DFT results

With transition-state theory on r2SCAN+rVV10, we obtain for the reaction Hf(NMe2)4 → HfC8H24N4(H)* (in which the surface's O-H bond parts, with what it took from the surface in brackets; Hf(NMe2)4 = tetrakis(dimethylamido)hafnium) on amino-functionalized HfO$_{2}$(001) (monoclinic phase, μ-NH$_{2}$ coverage 3.8/nm², μ-OH coverage 3.8/nm²) (supercell area 1.06 nm², p$_{gas}$ = 10 Pa) (remark: this method missed its lab check on sticking probabilities; crowded by its periodic images; the slab has a lower form; with estimated vibrations) a log10 of the prefactor of the reaction from the adsorbed state in s⁻¹ (250 °C) of 13.5 and a log10 of the rate constant of the reaction from the adsorbed state in s⁻¹ (250 °C) of 11.6.